Crystal, Symmetry, Functional, Polycrystalline shear modulus in the Voigt-Reuss-Hill approximation [GPa], Isotropic Young's modulus in the Voigt–Reuss–Hill (VRH) scheme [GPa], Elastic stiffness constant C11 [GPa], Elastic stiffness constant C12 [GPa], Elastic stiffness constant C13 [GPa], Elastic stiffness constant C33 [GPa]
Fe1 Ni3 Pd3 Pt1, P-4m2, EAM (force field), 52.36, 142.6, 214.2, 154.1, 153.1, 195.7